First-principles data

amorphous 72.6SiO2–19.1K2O–8.3P2O5 (mol%) by r²SCAN (remark: a learned potential made the glass) → static dielectric constant 5.23
a-As23S77 by r²SCAN (remark: a learned potential made the glass) → static dielectric constant 6.20
a-Al0.5Si0.28Y0.22O0.998N0.428 by r2SCAN with HSE06's shift (remark: a learned potential made the glass) → computed Tauc gap 4.92 eV, refractive index at 633 nm 1.862
a-Si0.56Y0.3Al0.14O0.712N0.712 by r2SCAN+rVV10 (remark: a learned potential made the glass) → density 3.741 g/cm³, Young's modulus 145 GPa, mean coordination of the cations 4.74, mean bond length 1.988 Å, formation energy -2.30 eV/atom
amorphous Si50K29B21 oxide by r2SCAN with HSE06's shift (remark: a learned potential made the glass) → computed Tauc gap 6.49 eV, refractive index at 633 nm 1.472
amorphous 76Ta2O5–24Nb2O5 (mol%) by r2SCAN+rVV10 (remark: a learned potential made the glass) → density 6.640 g/cm³, Young's modulus 91.1 GPa, mean coordination of the cations 5.62, mean bond length 1.954 Å, formation energy -2.98 eV/atom
amorphous Fe77B15C8 by r²SCAN (remark: a learned potential made the glass) → density 7.297 g/cm³, mean coordination 11.9, mean bond length 2.458 Å, formation energy 0.0946 eV/atom
amorphous 33.3Ta2O5–50.7TiO2–16PbO (mol%) by r2SCAN with HSE06's shift (remark: a learned potential made the glass) → computed Tauc gap 4.11 eV, refractive index at 633 nm 2.245
amorphous 62.5ZrO2–25Bi2O3–12.5TiO2 (mol%) by r2SCAN with HSE06's shift (remark: a learned potential made the glass) → computed Tauc gap 3.66 eV, refractive index at 633 nm 2.313
amorphous 76.5SiO2–23.5Al2O3 (mol%) by r2SCAN+rVV10 (remark: a learned potential made the glass) → density 2.330 g/cm³, Young's modulus 74.2 GPa, mean coordination of the cations 4.06, mean bond length 1.673 Å, formation energy -3.01 eV/atom
a-Si0.71B0.13Al0.08Y0.08O1.237N0.412 by r²SCAN (remark: a learned potential made the glass) → static dielectric constant 5.80
amorphous 24.8Al2O3–33.6ZrO2–32.2SiO2–9.4B2O3 (mol%) by r2SCAN+rVV10 (remark: a learned potential made the glass) → density 3.306 g/cm³, Young's modulus 93.3 GPa, mean coordination of the cations 4.55, mean bond length 1.833 Å, formation energy -3.14 eV/atom
amorphous 88.7La2O3–11.3TiO2 (mol%) by r2SCAN+rVV10 (remark: a learned potential made the glass) → density 6.099 g/cm³, Young's modulus 75.9 GPa, mean coordination of the cations 6.23, mean bond length 2.424 Å, formation energy -3.64 eV/atom
a-Si46C33H21 (ρ = 2.357 g/cm³) by r²SCAN (remark: a learned potential made the glass) → static dielectric constant 10.1
amorphous 67.5TiO2–25Bi2O3–7.5BaO (mol%) by r2SCAN+rVV10 (remark: a learned potential made the glass) → density 6.252 g/cm³, Young's modulus 75.8 GPa, mean coordination of the cations 5.75, mean bond length 2.177 Å, formation energy -2.61 eV/atom
amorphous Si78Al22 oxynitride with 78% N by r²SCAN (remark: a learned potential made the glass) → static dielectric constant 8.18
amorphous In11Sn7S82 by r2SCAN with HSE06's shift (remark: a learned potential made the glass) → refractive index at 1550 nm 2.432
a-Si0.53Al0.19Ba0.18Ca0.1O1.222N0.268 by r2SCAN with HSE06's shift (remark: a learned potential made the glass) → computed Tauc gap 5.48 eV, refractive index at 633 nm 1.691
amorphous Ge50Sb14Si6S30 by r2SCAN with HSE06's shift (remark: a learned potential made the glass; this method failed a lab check: Tauc gap, between like materials) → computed Tauc gap 0.577 eV
a-C49Si43H8 (ρ = 2.507 g/cm³) by r2SCAN+rVV10 (remark: a learned potential made the glass) → Young's modulus 233 GPa, mean bond length 1.917 Å, formation energy 0.161 eV/atom, pressure -11 GPa
amorphous Al77La18Si5 oxide by r²SCAN (remark: a learned potential made the glass) → static dielectric constant 10.7
amorphous Fe45Co35B15Zr5 by r²SCAN (remark: a learned potential made the glass) → density 7.756 g/cm³, mean coordination 12.3, mean bond length 2.511 Å, formation energy -0.00283 eV/atom
amorphous C92H8 at 2.458 g/cm³ by r2SCAN+rVV10 (remark: a learned potential made the glass) → Young's modulus 352 GPa, mean coordination 3.22, mean bond length 1.456 Å, formation energy 0.543 eV/atom, pressure 2.6 GPa
a-Ge35Se50Te15 by r2SCAN+rVV10 (remark: a learned potential made the glass) → density 4.585 g/cm³, Young's modulus 19.5 GPa, mean coordination 2.70, mean bond length 2.450 Å, formation energy -0.133 eV/atom
amorphous C48B42Si10 at 2.847 g/cm³ by r2SCAN+rVV10 (remark: a learned potential made the glass) → Young's modulus 368 GPa, mean bond length 1.667 Å, formation energy 0.305 eV/atom, pressure 12 GPa
a-Ge27Se45Te28 by r2SCAN with HSE06's shift (remark: a learned potential made the glass) → refractive index at 1550 nm 2.887
amorphous 55.5SiO2–15.6Al2O3–28.9CaO (mol%) by r2SCAN+rVV10 (remark: a learned potential made the glass) → density 2.638 g/cm³, Young's modulus 74.5 GPa, mean coordination of the cations 4.55, mean bond length 1.928 Å, formation energy -3.16 eV/atom
a-Ge18Se50Te32 by r2SCAN with HSE06's shift (remark: a learned potential made the glass; this method failed a lab check: Tauc gap, between like materials) → computed Tauc gap 1.12 eV
amorphous Sb42Se58 by r2SCAN+rVV10 (remark: a learned potential made the glass) → density 5.234 g/cm³, Young's modulus 19.7 GPa, mean coordination 2.58, mean bond length 2.655 Å, formation energy -0.179 eV/atom
amorphous Si58Al42 oxide by r2SCAN with HSE06's shift (remark: a learned potential made the glass) → computed Tauc gap 6.48 eV, refractive index at 633 nm 1.508
a-Sb44S39Te17 by r2SCAN with HSE06's shift (remark: a learned potential made the glass) → refractive index at 1550 nm 3.752
a-As20Ge15Se45Te20 by r2SCAN with HSE06's shift (remark: a learned potential made the glass) → refractive index at 1550 nm 2.962